DFT results

SevenNet-l3i5 (machine-learned potential) predicts that the TaNbO₅(010) surface in P2₁/m, #11 (film thickness 7.7 Å) has a surface energy σ of 0.63 J m-2.
PBEsol gives the Cs₂NaMnH₆(112̄0) surface in P3̄m1, #164 (film thickness 6.2 Å) a surface energy σ of 0.21 J m-2.
EAM (force field) gives the FePd₂Cu(100) surface in I4/mmm, #139 (film thickness 5.8 Å) a surface energy σ of 1.66 J m-2.
PBEsol predicts that the Ta₂NbGe₂(100) surface in P4/mbm, #127 (film thickness 3.4 Å) has a surface energy σ of 2.51 J m-2.
r2SCAN gives the (11-20) surface of SnGeSiO6 in P312 (4.8 Å film) a surface energy σ of 1.55 J m-2.
r2SCAN gives the V₈Mo₃(100) surface in C2/m, #12 (film thickness 10.7 Å) a surface energy σ of 3.03 J m-2.
PBEsol predicts that the CoNiCu₃(110) surface in I4mm, #107 (film thickness 3.5 Å) has a surface energy σ of 2.20 J m-2.
r²SCAN+D3(BJ) gives a (112̄0) slab of tungsten dinitride (WN₂) in P6₄22, #181 (film thickness 6.8 Å) a surface energy σ of 2.81 J m-2.
PBEsol predicts that the (100) surface of Pd3Ag4 in Immm (5.6 Å film) has a surface energy σ of 1.54 J m-2.
HSE06 gives the In₃Te(110) surface in P4/mmm, #123 (film thickness 5.6 Å) (remark: doubtful: it includes the strain energy of another functional's geometry) a surface energy σ of 0.27 J m-2.
HSE06 gives the Sc₂NiIn₂Sn₄(100) surface in Cmmm, #65 (film thickness 8.5 Å) (remark: doubtful: it includes the strain energy of another functional's geometry) a surface energy σ of 0.95 J m-2.
optB88-vdW gives the CsAuC₂(110) surface in P4/mmm, #123 (film thickness 13.4 Å) (remark: doubtful: it includes the strain energy of another functional's geometry) a surface energy σ of 0.23 J m-2.
HSE06 gives the (100) surface of SrAg2Al2 in I4/mmm (4.3 Å film) (remark: doubtful: it includes the strain energy of another functional's geometry) a surface energy σ of 0.88 J m-2.
PET-OMAD-S (machine-learned potential) gives the TiCu₃Al₂(101̄0) surface in P6₃/mmc, #194 (film thickness 10.6 Å) a surface energy σ of 1.91 J m-2.
r2SCAN predicts that the Mn₄CuS₈(001) surface in F4̄3m, #216 (film thickness 4.6 Å) (remark: not the ground state) has a surface energy σ of 0.38 J m-2.
SevenNet-0 (machine-learned potential) gives the (101) surface of VSn2 in I4/mcm (10.3 Å film) a surface energy σ of 0.76 J m-2.
PBEsol gives the Zr₂TiAu(110) surface in P4/mmm, #123 (film thickness 8.8 Å) a surface energy σ of 1.74 J m-2.
r²SCAN+SOC predicts that the Zr₃Pt₂PdZn₃(101̄0) surface in P6̄2m, #189 (film thickness 18.6 Å) (remark: doubtful: it includes the strain energy of another functional's geometry) has a surface energy σ of 2.11 J m-2.
PET-OMat-S (machine-learned potential) predicts that the Sc₃ZnGa₃Ge₂(101̄0) surface in P6̄2m, #189 (film thickness 11.8 Å) has a surface energy σ of 0.89 J m-2.
r²SCAN+rVV10 gives the VMo₂(001) surface in C2/m, #12 (film thickness 17.4 Å) a surface energy σ of 3.32 J m-2.
LDA predicts that the (100) surface of Ru5Rh in C2/m (9.4 Å film) (remark: doubtful: it includes the strain energy of another functional's geometry) has a surface energy σ of 3.73 J m-2.
LDA predicts that the KCaAs(100) surface in P4/nmm, #129 (film thickness 10.1 Å) (remark: doubtful: it includes the strain energy of another functional's geometry) has a surface energy σ of 0.51 J m-2.
MS0 gives the ordered In₀.₆Al₀.₄P(100) surface in C2, #5 (film thickness 18.1 Å) (remark: doubtful: it includes the strain energy of another functional's geometry) a surface energy σ of 1.63 J m-2.
MACE-MPA-0 (machine-learned potential) gives the Cu₂HfS₂Se(100) surface in C2/m, #12 (film thickness 9.2 Å) a surface energy σ of 0.19 J m-2.